{"formula": "cubic WSnO4", "case": "(201) slab", "xc": "r²SCAN", "specific surface energy [J m-2]": 0.3}
{"formula": "tetragonal BiAsO4", "sg": "I4_1/amd, No. 141", "expt.": "BiAsO4 (phase not stated): formation enthalpy -795.21 kJ/mol (298.15 K)", "xc": "r²SCAN", "formation energy [eV per atom]": -1.4}
{"formula": "triclinic ordered SrSnV2W0.5Mo0.5O11", "sg": "P1, No. 1", "xc": "r²SCAN", "ρ [g cm⁻³]": 4.44, "E_compound − E_competing phases [meV/atom]": 24, "atomization energy per atom [eV per atom]": 5.75}
{"formula": "monoclinic ScBiO4", "sg": "P2/c, No. 13", "case": "(101) slab", "xc": "r²SCAN", "E_vac − E_VBM [eV]": 6.0}
{"formula": "hexagonal InPd", "sg": "P6/mmm, No. 191", "expt.": "InPd (B2, Pm-3m): band gap 0 eV (a metal, no gap)", "xc": "r2SCAN+rVV10", "calculated energy gap [eV]": 0.0}
{"formula": "MgAl2SiN4", "sg": "Pmn21", "xc": "DD-r2SCANH", "calculated energy gap [eV]": 6.7}
{"formula": "tetragonal AlMgCuAgSe4", "sg": "I-4, No. 82", "xc": "r2SCAN+rVV10", "formation energy [eV per atom]": -0.7}
{"formula": "trigonal GaLiGe2Si5As2", "sg": "P31m, No. 157", "xc": "r2SCAN+rVV10", "average volume per atom [A^3/atom]": 21}
{"formula": "Co2BC", "sg": "Amm2", "xc": "r²SCAN", "ρ [g cm⁻³]": 7.51, "E_compound − E_competing phases [meV/atom]": 374, "atomization energy per atom [eV per atom]": 5.58, "density of states at the Fermi level [per eV per atom]": 0.30}
{"formula": "rhombohedral Ti2CN", "sg": "R-3m, No. 166", "xc": "r²SCAN", "phonon-limited resistivity at 300 K along the most conductive direction (r2SCAN) [μΩ-cm]": 12.73, "ratio of the largest to the smallest principal resistivity calculated with r2SCAN": 1.06, "r2SCAN electron-phonon resistivity at 77 K in the Ziman approximation [μΩ-cm]": 0.59, "r2SCAN phonon-limited TCR at 300 K [% per K]": 0.498, "Drude relaxation time at 300 K (r2SCAN) [fs]": 9.4, "r2SCAN plasma frequency [eV]": 6.33}
{"formula": "SrZrTe3", "sg": "Pnma", "xc": "r2SCAN+rVV10", "average volume per atom [A^3/atom]": 32}
{"formula": "orthorhombic PdYGe2", "sg": "Cmcm, No. 63", "xc": "r2SCAN+rVV10", "average volume per atom [A^3/atom]": 19}
{"formula": "triclinic CrBaP2O7", "sg": "P-1, No. 2", "xc": "r2SCAN+U", "ρ [g cm⁻³]": 4.12, "E_compound − E_competing phases [meV/atom]": 37}
{"formula": "orthorhombic IrSm3O7", "sg": "P2_12_12_1, No. 19", "case": "temperature: 300", "xc": "Boltzmann equation in r2SCAN", "mean fractional phonon linewidth ⟨Γ/ω⟩ at T = 300 K from r²SCAN [%]": 2.8, "proportion of κL due to wave-like phonon tunnelling at 300 K (Boltzmann equation, r2SCAN) [%]": 24.84}
{"formula": "tetragonal SnZn2P2Te", "sg": "I-4m2, No. 119", "xc": "DD-r2SCANH with spin-orbit coupling", "calculated energy gap [eV]": 1.1}
{"formula": "tetragonal CuNbTi", "sg": "P4/nmm, No. 129", "case": "spin-orbit: if heavy", "xc": "isotropic Eliashberg theory in r2SCAN", "isotropic Migdal–Eliashberg critical temperature [K]": 4.4}